InSbS (C2/m), nanosheet, 2 layers by HSE06+D3 -> electron band mass 0.22 mₑ
Sr2Al2O5 (Ima2) by r2SCAN -> electron band mass 0.49 mₑ
SrCa5Se6 (C2/m) by PBEsol (remark: doubtful) -> electron band mass 0.37 mₑ
Rb6Na2Au4Bi3Sb (Cm) by r2SCAN -> electron band mass 0.30 mₑ
Sc2MoO6 (P42/mnm) by WC -> electron band mass 2.06 mₑ
CaAgF3 (R3c) by PBEsol -> electron band mass 0.55 mₑ
Sr2PbF6 (Immm) by PBEsol -> electron band mass 0.86 mₑ
CsKLiAlH6 (F-43m) by MGGAC -> electron band mass 0.48 mₑ
WMoS3Te (Pm) by r2SCAN+D3(BJ) (remark: doubtful) -> electron band mass 0.67 mₑ
ordered AlP0.4As0.2Sb0.4 (Imm2) by PBEsol+D3 -> electron band mass 0.33 mₑ
Sn3S4Se2 (C2/m), nanosheet, 1 layer by rev-vdW-DF2 (remark: doubtful) -> electron band mass 0.36 mₑ
CsMnBiCl6 (P312) by HISS -> electron band mass 1.17 mₑ
Zn7HgSe2Te4S2 (P1) by PBEsol -> electron band mass 0.08 mₑ
ordered Pb2SnSTe1.5Se0.5 (Amm2) by EV93 -> electron band mass 0.55 mₑ
Cs2AsPS6 (Imm2) by PBEsol -> electron band mass 0.71 mₑ
In6Al3GaP4As6 (Pm) by PBEsol -> electron band mass 0.04 mₑ
Al3AsSb2 (I-4m2) by r2SCAN -> electron band mass 0.19 mₑ
CdHg2SeTe2 (C2) by AM05 -> electron band mass 0.28 mₑ
GaAlSSe2 (Cc) by MS1 -> electron band mass 0.30 mₑ
BiSbTe3 (Pmn21), nanosheet, 2 layers by r2SCAN+D4 -> electron band mass 0.15 mₑ
Na3Sr3AsPSb (P-6) by HSE06 -> electron band mass 0.17 mₑ
Cd2GaNO2 (Cmc21) by r2SCAN -> electron band mass 0.11 mₑ
half-Heusler TiNiGe (F-43m) by r2SCAN -> electron band mass 0.94 mₑ
CsYCdBr6 (P312) by optB88-vdW -> electron band mass 0.61 mₑ
SrPb2O2Cl2 (C2/m), sheet, 1 layer by LDA -> electron band mass 0.51 mₑ
Sn2ZnO3 (Pmn21) by HSE06+D3(BJ) -> electron band mass 0.43 mₑ
ordered Cs0.25Rb0.25K0.5CaSb (I4mm) by vdW-DF2 -> electron band mass 0.21 mₑ
ordered In0.5Ga0.5S0.5Se0.5 (P3m1) by r2SCAN+D3(BJ)-ATM -> electron band mass 0.18 mₑ
LiAl3In2S4Se4 (P-4) by r2SCAN -> electron band mass 0.26 mₑ
CaNbVO6 (Cm) by r2SCAN (remark: doubtful) -> electron band mass 2.54 mₑ
ordered In0.5GaAl0.5S3 (C2/c) by r2SCAN -> electron band mass 0.20 mₑ
ordered Sr0.5Ca1.5Al2O5 (P1) by N12 -> electron band mass 0.48 mₑ